| Compound | Case | Theory | Remark | ε_F − ε_c [eV] |
|---|---|---|---|---|
| β-Ga2O3 (C2/m) with I on 2.78% of the O sites (1.6×10²¹ cm⁻³) | periodic array of neutral dopants, site beside 3 Ga (1 of them tetrahedral), at the undoped r2SCAN lattice, no spin-orbit coupling | LAK on r2SCAN geometries | not checked against measurements; forms that distort the whole host were lower; the Fermi level is uncertain | 1.341 |